DFT results

RPBE run on Al at the Σ17 [001] (530) STGB in Mo (bcc), GB solute coverage = 1.15 atoms nm⁻² (remark: the same calculation in r2SCAN missed its lab check) finished: energy change on moving the solute from its most stable bulk Mo site to the most stable segregation site (negative if bound) = -0.13 eV
GGA-PBEsol run on H diffusion along the coincidence interface of Mo(001) with TiN(001), matched at 8:9 surface cells, rotated by 45°, TiN strained by -0.7% and -0.7% (remark: the same calculation in r2SCAN missed its lab check; an idealized interface) finished: segregation energy, E_seg, with respect to the most stable bulk site in Mo (negative for attraction) = -0.83 eV